First-principles data

Formula; Space group; Case; Method; Remark; Result
clean Al(111); -; "band of the C-C stretch of CH bonded to two C (mixed with the bend of CH bonded to Al and two C; bend of CH bonded to two C and Ru; the 4th highest in wavenumber of 4 such; one mode per cell) at the reacting site after the step RuCp2 → Ru(C5H5)* + C5H5*, supercell cross-section 1.1 nm²"; rev-vdW-DF2; the product may have lower forms; mean bond length ⟨r⟩ of the stretching bonds 1.426 angstrom
SiO2/Si(001) (model 3); -; Si dangling bond (backed by three Si, a centre of the Pb family) near the interface, 0.9 Å into the Si from interface 1, total charge 0, reaction: Si-H + HCl → Si-Cl + H2; HSE06; "one path at one site in one model; not checked against measurements"; "forward energy barrier 0.95 eV; energy of the transition state relative to the final state 1.68 eV; energy change of the reaction (products minus reactants) -0.73 eV"
regular arsenic-arsenic bond near the interface of Al2O3 with the arsenic-terminated (001) face of In0.5Ga0.5As; -; 1.2 Å into the In0.5Ga0.5As from interface 1, the upper As-terminated (001) face of In0.5Ga0.5As against Al2O3, total charge 0, reaction: among the atoms of As-As + HCl, a step that breaks As-As and As-H and forms As-As and As-H; r²SCAN; "one path at one site in one model; a more direct path may be much lower; not checked against measurements"; "forward energy barrier 1.65 eV; energy of the transition state relative to the final state 2.43 eV"
reaction Cu(CH3)* + H* → Cu* + CH4* on Al/Cu-terminated θ-CuAl2(101); -; -; RPBE//rev-vdW-DF2; this method puts whole depositions too far uphill; energy of reaction with all species adsorbed separately -0.71 eV
initially bare Rh(100), after adsorbing 13.9 I per nm²; -; 1.15 nm² cell; r2SCAN+rVV10; "a rebuilt layer, which a real surface needn't reach; its electronic state is in doubt; r2SCAN+rVV10's magnetism here may be an artefact"; "q_I from Bader charge analysis, averaged over added I with 1 Rh in the first coordination shell -0.22 e; average I–Rh bond length of added I bonded to 1 Rh 2.632 angstrom"
aqueous conversion of [Fe(C2H3O2)3(H2O)3] (octahedral, sextet, ligand bound by 3 carboxyl O) to [Fe(C2H3O2)3(H2O)2] (pentagonal bipyramidal, sextet, ligand bound by 5 carboxyl O); -; "balanced by liquid water; ligand, in any protonation state: acetate"; PBE0-D3(BJ)/SMD//B3LYP-D4 with no outer waters; not checked against measurements; ΔG° at 25 °C 19.5 kJ/mol
initially bare amorphous HfO2 surface modified by 5.0 added HBr per nm²; -; recoil ejection of H2O from the surface, whole H2O group kicked along the outward surface normal, 1 O–Hf bond to the surface, group's O atom 3.60 Å below the topmost atom, 1.19 nm² cell, 0 K; r2SCAN molecular dynamics; "not checked against measurements; may be off, as the trajectory didn't conserve energy well; a learned potential made the glass"; estimated outward kinetic energy of the ejected H2O after a recoil of 4.162 eV 0.07 eV
α-cristobalite SiO2(101) with a single-silanol density of 4.9 nm⁻²; -; "band of the antisymmetric Si-C stretch of CH3 bonded to Si (mixed with the rock of CH3 bonded to Si; one mode per cell) at the reacting site before the step O-SiMe3* + GaMe3 → O-GaMe2* + SiMe4 (earlier: SiMe3(NMe2) binds at O-H and loses NMe2 as HNMe2), supercell cross-section 1.6 nm²"; r2SCAN+rVV10; -; "mean bond length ⟨r⟩ of the stretching bonds 1.860 angstrom; interatomic force constant along the bond axis, from the Cartesian Hessian 15.3 eV/Å²"
aqueous-phase TS2 for Si-O bond dissociation of the organosilicate low-k dielectric cluster Si(CH3)(OH)2-OSiH3 by HF2⁻; -; "4 further explicit waters, etchant at 1 mol/L, associative path; at this point: Si-O breaks and H transfer"; ωB97M-V/SMD//B3LYP-D4; -; "Si–O(leaving group) Wiberg bond index 0.37; IAO charge on the central Si atom 1.82 e; q_IAO(leaving O) -0.93 e"
ordered In0.75Al0.25As; No. 215; I_As defect, ordered phase of the alloy; r2SCAN+rVV10; -; QTAIM charge of the I atom with the defect in the +2 charge state -0.57 e
sphalerite (zinc sulfide); -; N_i defect; DD-RSH-CAM; "a lower state may be missing; this method missed its lab check"; "(+/0) CTL above the VBM 1.58 eV; (+/0) CTL below the CBM 2.52 eV; (0/-) CTL above the VBM 2.96 eV; (0/-) CTL below the CBM 1.13 eV"
interstitial La atom in organosilicate glass (SiCOH) with CH3:Si = 1:1; -; defect charge +1, ensemble average over cells; r²SCAN; "the glass is a bond-switching model; a saddle is unconfirmed; charge or spin leaves the guest in some cells"; "M_tot (migration transition state) 0.0 Bohr magnetons; host strain energy at the saddle point of the hop 10.40 eV"
N-vacancy defect near the interface between Al2O3 and GaN(0001); -; 0.9 Å deep in GaN, interface 2, N-face (000-1) GaN/Al2O3; r²SCAN; "one site in one model; a metastable level in HSE06; the same calculation in HSE06 missed its lab check"; +2/+1 trap level above the GaN valence band edge 0.19 eV
α-alumina; No. 167; Ca_Al–La_Al pair, lowest formation energy configuration for each q; DD-r2SCAN; not checked against measurements; "relaxation volume for q = -1, EF at the VBM 29.3 Å^3; defect relaxation volume in charge state -1 at EF = E_CBM 21.3 Å^3; dE_f/dε_∥ ((001) biaxial strain, tension positive, charge state -1, EF = E_VBM) -1149 meV/%; minimum ∂E_form/∂ε over orientations, uniaxial tension along [100] with lateral relaxation, charge state -1, Fermi level at Ev -432 meV/%; maximum strain derivative of the defect formation energy over orientations, uniaxial tension along [100], charge state -1, Fermi level at the VBM -391 meV/%"
zircon-type ZrSiO4; -; Pd_Si defect; r²SCAN; the spin is unsure; "N_unpaired (q = -4) 0.0; Pd site-projected magnetic moment inside the PAW augmentation sphere, defect charge +1 0.39 Bohr magnetons; Pd site-projected magnetic moment inside the PAW augmentation sphere, defect charge -1 0.56 Bohr magnetons; Pd site-projected magnetic moment inside the PAW augmentation sphere, defect charge -3 0.68 Bohr magnetons"
second saddle point along the aqueous acid-hydrolysis pathway for Si-Ge bond scission in Si(OH)3-GeH3 by H3O⁺ (SiGe cluster model); -; "3 further explicit waters, etchant at 1 mol/L, associative path; at this point: Si-Ge breaks and H transfer"; B3LYP-D4/C-PCM; -; "Si–Ge distance to the leaving group 3.111 angstrom; imaginary-mode frequency νi (magnitude) 110 cm^-1"